Computed values

Task: estimate the r2SCAN result for intermetallic YZrGa4 (Immm, no. 71).
Answer: Y 4d partial density of states at the Fermi level per eV per Y atom 0.55, Zr 4d partial density of states at the Fermi level per eV per Zr atom 0.68, Ga 4s partial density of states at the Fermi level per eV per Ga atom 0.009 and Ga 4p partial density of states at the Fermi level per eV per Ga atom 0.13

Task: estimate the r2SCAN result for intermetallic Co2PdPt2 (C2/m, no. 12).
Answer: volume scaling exponent of the magnetic moment 0.13 and bulk modulus under hydrostatic loading 207 GPa